Computed values

A thin (110)-oriented layer of KNa2P (≈8-Å-thick layer with the outermost Na substituted by Li, indices in the ordered crystal's lattice basis) was studied in hybrid DFT (HSE06), where its ionization potential equals 3.4 eV.
Within DFT-PBEsol, a (100) film of PdZrSb2 (about 8 Å thick (on the ordered crystal's own axes), with Bi for the outermost Sb) is found to have a mean distance to the nearest neighbour of 2.804 Å, a height between the outermost atoms of 7.151 Å and a distance from a replaced site to the nearest atom of the rest of the film of 2.740 Å.
A neutral Pt antisite on the As site in Pt5GaAs (#123) (28-site supercell, all Δμ = 0 relative to the elemental phases) was studied in DFT-PBEsol, where its formation energy equals 2.1 eV.
A neutral Ta vacancy (site 5 of 7) in Ta7NbN4 (P3m1) (48-atom cell) was studied in DFT-PBEsol, where its density of states within about 0.4 eV of the Fermi level equals 0.410 states/eV per atom.